Computed values

Crystal  Case  Method  Remark  ω<sub>harm</sub> [1/cm]
amorphous SiO<sub>2</sub> surface carrying 4.1 × 10¹⁴ OH/cm²  band of the bend of OH bonded to Si (the highest in wavenumber of 3 such; one mode per cell) at the reacting site before the step O-H* + (O)2Hf(C5H5)(NMe2)* → (O)3Hf(C5H5)* + HNMe2 (earlier: HfCp(NMe2)3 binds at O-H and loses NMe2 as HNMe2, then the grafted group loses NMe2 as HNMe2 to another O-H), slab model with a cell area of 1.5 nm²  PBEsol  such values missed their lab check in r2SCAN+rVV10; one small patch, and a learned potential made the glass  1171